First-principles data

With optB88-vdW//rev-vdW-DF2, we obtain for the surface step dmap* + H2O2* → Hdmap* + OOH* over the (111) facet of Ni (Hdmap: 1-dimethylamino-2-propanol, dmap: 1-dimethylamino-2-propoxide) (remark: the same calculation in rev-vdW-DF2 missed its lab check; close to its periodic image, so may depend on the cell's size; no saddle was found on the path; a reactant or product has no intact minimum; further bonds break past the saddle) an energy barrier of the proposed pathway from the isolated adsorbed reactants of 0.21 eV.